crystal	space group	functional	remark	result
NbRhCo4	F-43m, No. 216	DFT (LDA)	doubtful	mean atomic volume 11.5 Å³/atom
BaSrF2	R-3m	PET-MAD-S 1.6 (machine-learned potential)	-	Hill shear modulus 19.70 GPa; VRH Young's modulus 49.86 GPa; C11 62.24 GPa; C12 20.19 GPa; C13 20.39 GPa; C33 73.24 GPa